First-principles data

K2VH7 (P3m1)
functional: DFT (PBEsol)
volume: 14.4 Å³ per atom

CsOsWO6 (Imma)
functional: DFT (r2SCAN)
density: 7.40 g/cm³
cohesive energy: 5.67 eV/atom

LiTl3Br6 (Fm-3m)
functional: hybrid DFT (HSE06)
calculated least direct gap: 1.62 eV

IrZn (R-3m)
functional: DFT (r2SCAN)
shear modulus: 98 GPa
Young's modulus: 257 GPa

Sr2CrRuO6 (I4/m)
functional: r²SCAN+U
calculated band gap: 1.00 eV

Li5TlSe3 (Cm)
functional: HSEsol
magnetic moment: 0.00 μB per atom

PbFeGaO4 (C2)
functional: r²SCAN+U
largest atomic moment: 3.70 μB
magnetisation: 0.00 T
lead of parallel spins over the best other order: -224.4 meV per magnetic atom

KTaSe3 (P63mc)
functional: r²SCAN+rVV10
volume: 27.6 Å³ per atom